Computed values

## Hg4Se3Te (Pmm2, #25)
r2SCAN results
min. optical phonon freq. at Γ (imag. as negative): 12.76 cm^-1

## chalcopyrite CdSnAs2, +1.6% biaxial strain in the (110) plane
MACE-MPA-0+D3(BJ) (machine-learned potential) results
min. optical phonon freq. at Γ (imag. as negative): 27.06 cm^-1

## Mo2TiTe6 (R-3)
r2SCAN+rVV10 results
min. optical phonon freq. at Γ (imag. as negative): -29.17 cm^-1

## CdSnSe2 (P4/mmm, #123), on the lattice of CdHgSe2
BEEF-vdW results
min. optical phonon freq. at Γ (imag. as negative): 41.01 cm^-1